DFT results

Calculations on In5Ga3N8 (P-4) with GFN1-xTB (tight binding) yield a bulk modulus of 85 GPa. Calculations on monoclinic ordered MnSe$_{0.5}$Te$_{0.5}$ (Cm, #8) with PET-OMat-S (machine-learned potential) (remark: doubtful) yield a bulk modulus of 36 GPa. With PET-OMAD-S (machine-learned potential), we obtain for cubic SrSnO$_{3}$ (strontium stannate) (Pm$\bar{3}$m, #221) (constrained to the SrTiO$_{3}$ lattice) a bulk modulus of 269 GPa. With DFT-LDA, we obtain for half-Heusler yttrium platinum bismuthide a bulk modulus of 107 GPa. Calculations on cubic TiS$_{2}$ (titanium disulfide) (Pa$\bar{3}$, #205) with DFT-LDA yield a bulk modulus of 121 GPa. In experiments on TiS2 (P-3m1), the bulk modulus is 45.9 GPa. With PET-OMAD-S (machine-learned potential), we obtain for rhombohedral Sr$_{2}$Hg$_{4}$CdTl (R$\bar{3}$m, #166) a bulk modulus of 39 GPa. With GGA-PBE, we obtain for Pd (palladium) a bulk modulus of 168 GPa. In the lab, it shows a bulk modulus of 180 GPa (fcc). Calculations on Fe6PtNi (P4/mmm) with MACE-MPA-0 (machine-learned potential) yield a bulk modulus of 199 GPa. Calculations on tetragonal ordered Ba$_{0.5}$Sr$_{0.5}$PbO$_{3}$ (P4/mmm, #123) with SevenNet-l3i5 (machine-learned potential) yield a bulk modulus of 107 GPa. With PET-OMat-S (machine-learned potential), we obtain for monoclinic CaZrC$_{4}$ (P2/m, #10) (67% unlike-species pairs, P$\bar{1}$ ordering) (remark: doubtful) a bulk modulus of 106 GPa. With PET-OMat-S (machine-learned potential), we obtain for tetragonal Fe$_{6}$PtPd (P4/mmm, #123) a bulk modulus of 125 GPa. Calculations on trigonal AgInSn (P3m1, #156) with PET-OMat-S (machine-learned potential) yield a bulk modulus of 44 GPa. Calculations on trigonal Al$_{2}$GaN$_{3}$ (P3m1, #156) with MACE-MPA-0 (machine-learned potential) yield a bulk modulus of 174 GPa. Calculations on orthorhombic TaVSe$_{5}$ (Pmm2, #25) with PET-MAD-S 1.6 (machine-learned potential) yield a bulk modulus of 14 GPa. With SevenNet-0 (machine-learned potential), we obtain for RhCoCuNi (C2) a bulk modulus of 204 GPa. Calculations on tetragonal Ba$_{2}$TiO$_{4}$ (barium orthotitanate) (I4/mmm, #139) with GGA-PBE yield a bulk modulus of 101 GPa. Calculations on trigonal MgSn$_{2}$SSe$_{2}$ (P$\bar{3}$m1, #164) with GGA-PBE yield a bulk modulus of 54 GPa. With PET-MAD-S 1.6 (machine-learned potential), we obtain for monoclinic KSc$_{2}$AgTe$_{4}$ (P2/m, #10) a bulk modulus of 36 GPa. With MACE-MPA-0 (machine-learned potential), we obtain for Cd3 S1 Se1 Te1 (P3m1) a bulk modulus of 39 GPa. Calculations on CdZnTe2 (P3m1) with PW91 yield a bulk modulus of 38 GPa. With PBEsol+D3, we obtain for trigonal ordered In$_{0.5}$Ga$_{0.5}$Sb (P3m1, #156) a bulk modulus of 49 GPa. Calculations on orthorhombic Ni$_{6}$InBi (Pmm2, #25) with PET-OMat-S (machine-learned potential) yield a bulk modulus of 139 GPa. Calculations on TaNb3N4 (Pmm2) with PET-OMat-S (machine-learned potential) yield a bulk modulus of 324 GPa. Calculations on orthorhombic FeAsI (Pmn2$_{1}$, #31) with GGA-PBEsol yield a bulk modulus of 97 GPa. With GGA-PBEsol, we obtain for Ge (germanium) a bulk modulus of 68 GPa. In the lab, it shows a bulk modulus of 75 GPa (diamond, 300 K). Calculations on trigonal HfSi$_{2}$CGe$_{2}$ (P3m1, #156) with PET-MAD-S 1.6 (machine-learned potential) yield a bulk modulus of 103 GPa. Calculations on rhombohedral ordered ScGa$_{0.5}$Al$_{0.5}$Se$_{3}$ (R3, #146) with MACE-MPA-0 (machine-learned potential) yield a bulk modulus of 47 GPa. Calculations on rhombohedral PbZnTe$_{2}$ (R$\bar{3}$m, #166) with GGA-PBE yield a bulk modulus of 46 GPa. Calculations on cubic perovskite rubidium copper trifluoride (constrained to the RbFeF$_{3}$ lattice) with GGA-PBEsol yield a bulk modulus of 63 GPa. With PET-OMat-S (machine-learned potential), we obtain for tetragonal NiCu$_{2}$Li (P4/mmm, #123) a bulk modulus of 109 GPa. With PET-OMat-S (machine-learned potential), we obtain for orthorhombic Cr$_{3}$GaB$_{4}$ (Pmmm, #47) a bulk modulus of 217 GPa. With PET-OMAD-S+D3(BJ) (machine-learned potential), we obtain for monoclinic NaInW$_{2}$O$_{8}$ (sodium indium tungstate) (P2, #3) a bulk modulus of 120 GPa.